[r2SCAN] amorphous InGaZnO4, O atom (bonded to 2 In and 1 Zn; to 3 In and 1 Zn without the defect; 2.78 Å from the defect) at interstitial H (charge -1; as H on metal; nearest metals In at 1.8 Å, In at 1.9 Å, Ga at 3.1 Å, Ga at 3.2 Å and Zn at 3.4 Å) (remark: not checked against measurements; a learned potential made the glass; usually not the lowest form at this charge; includes a lasting rearrangement of the glass; without the cell's charged background, about 0.2 eV higher per unit of positive charge; with the core hole its sign may differ): initial-state O 1s binding-energy shift (relative to its element's mean in the defect-free film) = -0.31 eV, initial-state O 1s binding-energy shift (relative to the same atom without the defect) = -0.10 eV